First-principles data

1T-HfS2, substitutional Bi on the S site
functional: DD-RSH-CAM
remark: spin-orbit coupling matters here, and is left out; a charge may not be stable; this method missed its lab check
trap level E_t − E_v (+/0): 1.38 eV
trap depth E_c − E_t (+/0): 0.68 eV
trap level E_t − E_v (0/−): 1.47 eV
trap depth E_c − E_t (0/−): 0.59 eV